crystal; space group; case; functional; remark; result
beta-Si3N4; P63/m; H on N's site, 2c (on the threefold axis) N site, neutral, H relaxed off the site, 1e20 defects/cm³, averaged over directions; PBEsol (partly with r2SCAN force constants) + T-matrix and Boltzmann transport; "the same calculation in r2SCAN missed its lab check; this method makes the pure crystal's conductivity far too high; a defect's relative effect may be much too large; rough, as an atom is too loosely held to be harmonic"; reduction in lattice thermal conductivity at 300 K 61 %
AlN; -; hydrogen incorporated on the nitrogen sublattice (HN), q = +2, defect density 1×10²⁰ cm⁻³, without phonon-carrier scattering, orientational average; r2SCAN + T-matrix and Boltzmann transport; "this method missed its lab check on dopants that give free carriers; the defect's scattering is probably a little low"; "reduction in lattice thermal conductivity at 300 K 52 %; Δ(1/κ) at 300 K 3.2 m K/kW"
c-BAs; -; phosphorus in an interstitial position (P_i), charge -1, defect conc. 1E20 cm-3, w/o free-carrier scattering; HSE06 (partly with r2SCAN force constants) + T-matrix and Boltzmann transport; "the same calculation in r2SCAN missed its lab check on dopants that give free carriers; from a small supercell, whose images affect the defect strongly"; "reduction in lattice thermal conductivity at 300 K 92 %; Δ(1/κ) at 300 K 6.7 m K/kW"
InP; -; tantalum incorporated on the indium sublattice (TaIn), neutral defect with 2 unpaired electrons, concentration 1 × 10²⁰ cm⁻³; PBEsol (partly with r2SCAN force constants) + T-matrix and Boltzmann transport; "the same calculation in r2SCAN missed its lab check; leaves out scattering by the defect's spin or reorientation; from a small supercell, whose images affect the defect strongly"; "reduction in lattice thermal conductivity at 300 K 43 %; Δ(1/κ) at 300 K 15 m K/kW"
zinc-blende Ge0.5Si0.5; -; selenium incorporated on the germanium sublattice (SeGe), ordered cell, 1 × 10²⁰ defects per cm³, each with charge +1 and 1 unpaired spin, no phonon scattering by free carriers; PBEsol (partly with r2SCAN force constants) + T-matrix and Boltzmann transport; "the same calculation in r2SCAN missed its lab check on dopants that give free carriers; leaves out scattering by the defect's spin or reorientation; from a small supercell, whose images affect the defect strongly; the real, disordered material conducts heat much less well"; "reduction in lattice thermal conductivity at 300 K 57 %; Δ(1/κ) at 300 K 12 m K/kW"
C; Fd-3m; substitutional copper atom (CuC), neutral defect with 3 unpaired electrons, concentration 1 × 10²⁰ cm⁻³; PBEsol (partly with r2SCAN force constants) + T-matrix and Boltzmann transport; "the same calculation in r2SCAN missed its lab check; leaves out scattering by the defect's spin or reorientation; from a small supercell, whose images affect the defect strongly"; "reduction in lattice thermal conductivity at 300 K 74 %; Δ(1/κ) at 300 K 1.3 m K/kW"
AlAs; -; carbon incorporated on the aluminum sublattice (CAl), charge -1, defect conc. 1E20 cm-3, w/o free-carrier scattering; PBEsol (partly with r2SCAN force constants) + T-matrix and Boltzmann transport; "the same calculation in r2SCAN missed its lab check on dopants that give free carriers; the defect's scattering is probably a little low; from a small supercell, whose images affect the defect strongly"; "reduction in lattice thermal conductivity at 300 K 46 %; Δ(1/κ) at 300 K 12 m K/kW"
4H-SiC; -; nitrogen incorporated on the carbon sublattice (NC), 4H, hex. C site, net charge +1, 1E+20 defects/cc, excl. free-carrier scattering, orientation avg.; HSE06 (partly with r2SCAN force constants) + T-matrix and Boltzmann transport; "the same calculation in r2SCAN missed its lab check on dopants that give free carriers; the defect's scattering is probably a little low"; "reduction in lattice thermal conductivity at 300 K 3.5 %; Δ(1/κ) at 300 K 0.076 m K/kW"
ZnInGaO4; R3m; vacancy on O's site, ordered model, (1 Ga + 3 In)-coordinated O site, charge +2, no free-carrier scattering, 1e20 defects/cm³, averaged over directions; r2SCAN + T-matrix and Boltzmann transport; "this method missed its lab check on dopants that give free carriers; the defect's scattering is probably a little low; the real, disordered material conducts heat much less well; probably a little high, from the phonon mesh; a lower structure may have been missed; this charge state may not be the stable one"; "reduction in lattice thermal conductivity at 300 K 16 %; Δ(1/κ) at 300 K 7.9 m K/kW"
Si; -; substitutional aluminum atom (AlSi), charge -1, defect conc. 1E20 cm-3, w/o free-carrier scattering; r2SCAN + T-matrix and Boltzmann transport; this method missed its lab check on dopants that give free carriers; "reduction in lattice thermal conductivity at 300 K 17 %; Δ(1/κ) at 300 K 1.3 m K/kW"
β-Ga2O3; C2/m; Ge on Ga's site, tetrahedral Ga site, charge +1, no free-carrier scattering, 1e20 defects/cm³, averaged over directions; PBEsol (partly with r2SCAN force constants) + T-matrix and Boltzmann transport; "the same calculation in r2SCAN missed its lab check on dopants that give free carriers; the defect's scattering is probably a little low; probably a little high, from the phonon mesh"; "reduction in lattice thermal conductivity at 300 K 2.5 %; Δ(1/κ) at 300 K 1.5 m K/kW"
zinc-blende BP; F-43m; O on P's site, charge +1, no free-carrier scattering, 1e20 defects/cm³; PBEsol (partly with r2SCAN force constants) + T-matrix and Boltzmann transport; the same calculation in r2SCAN missed its lab check on dopants that give free carriers; "reduction in lattice thermal conductivity at 300 K 59 %; Δ(1/κ) at 300 K 2.9 m K/kW"
GaAs; -; titanium incorporated on the gallium sublattice (TiGa), charge +1, defect conc. 1E20 cm-3, w/o free-carrier scattering; r2SCAN + T-matrix and Boltzmann transport; "this method missed its lab check on dopants that give free carriers; the defect's scattering is probably a little low"; "reduction in lattice thermal conductivity at 300 K 35 %; Δ(1/κ) at 300 K 12 m K/kW"
GaP; -; arsenic incorporated on the gallium sublattice (AsGa), uncharged defects, concentration 1×10^20 cm^-3; r2SCAN + T-matrix and Boltzmann transport; this method missed its lab check; "reduction in lattice thermal conductivity at 300 K 74 %; Δ(1/κ) at 300 K 27 m K/kW"
bixbyite In2O3; Ia-3; chlorine incorporated on the oxygen sublattice (ClO), charge +1, defect conc. 1E20 cm-3, w/o free-carrier scattering; PBEsol (partly with r2SCAN force constants) + T-matrix and Boltzmann transport; "the same calculation in r2SCAN missed its lab check on dopants that give free carriers; the defect's scattering is probably a little low"; "reduction in lattice thermal conductivity at 300 K 10 %; Δ(1/κ) at 300 K 9.1 m K/kW"
BN; F-43m; antimony incorporated on the boron sublattice (SbB), q = +1, 1 unpaired spin, defect density 1e20 cm⁻³, without phonon-carrier scattering; r2SCAN + T-matrix and Boltzmann transport; "this method missed its lab check on dopants that give free carriers; the defect's scattering is probably a little low; leaves out scattering by the defect's spin or reorientation"; "reduction in lattice thermal conductivity at 300 K 68 %; Δ(1/κ) at 300 K 2.6 m K/kW"